[r²SCAN] Ti₁₂GaSn₃ intermetallic (Pmmm, #47): mean Ti Bader volume = 14.4 Å3, mean Ga Bader volume = 24.1 Å3, mean Sn Bader volume = 28.4 Å3
[r2SCAN+rVV10] silver tin selenide Ag₂Sn₃Se₄ (C2/m, #12): computed energy gap = 0.35 eV
[r²SCAN] BaPt₄Al₄ intermetallic (I4/m, #87) (remark: metallic, and in good metals electrons carry most of the heat): K/G = 3.36, vl = 4.10 km s⁻¹, shear wave velocity = 1.89 km s⁻¹, average sound velocity = 2.13 km s⁻¹, T_Debye = 235 K, κ_min = 0.60 W/mK
[HSE06] Sr₅Cr₃O₁₂Cl (P6₃, #173): computed lowest direct bandgap = 2.30 eV
[r²SCAN] Rb₃GdSi₂O₇ (P6₃/mmc, #194): energy above hull (E_hull) = 0.0 meV per atom, E_coh per atom = 5.61 eV atom⁻¹, mass per unit volume = 4.50 g/cm³
[r²SCAN] rubidium silver indium fluoride RbAgInF₆ (C2, #5): site-averaged Ag spin moment (incl. induced contributions) = 1 μB
[r2SCAN+rVV10] strontium plutonium bromide Sr₂PuBr₆ (C2/m, #12): energy above hull (E_hull) = 69 meV per atom, E_coh per atom = 3.98 eV atom⁻¹, mass per unit volume = 4.62 g/cm³, ΔEf with SOC = -2.110 eV atom⁻¹
[r²SCAN] LaCoGa intermetallic (Pnma, #62): average Bader charge of La = 1.19 e, average Bader charge of Co = -0.60 e, average Bader charge of Ga = -0.59 e